## vacant O site near the boundary between non-crystalline SiO2 and non-crystalline InGaZnO4 (model 2), distance to interface 2 = 3.0 Å, in a-SiO2, Si coordination number 2
HISS results
remark: one site in one model; one charge is only metastable; the same calculation in HSE06 missed its lab check
thermodynamic transition level ε(+2/+1) relative to the valence band maximum of amorphous InGaZnO4: 4.17 eV

## interstitial O near the a-Al2O3/a-InGaZnO4 interface, 2.3 Å from interface 1 in a-InGaZnO4, bonded to 2 O for q = +2 and to 2 Ga + 1 Zn for q = -2
HSE results
remark: one site in one model; the glass itself may hold the carrier; includes a wider rearrangement of the stack; the defect moves or rebonds away from this site; not converged with the cell's size; this method missed its lab check
thermodynamic transition level ε(0/-2) relative to the valence band maximum of amorphous InGaZnO4: 1.72 eV
CTL (0/-2) depth below the a-InGaZnO4 CBM: 0.90 eV
thermodynamic transition level ε(0/-2) relative to the valence band maximum of amorphous Al2O3: 1.31 eV
CTL (0/-2) depth below the a-Al2O3 CBM: 4.13 eV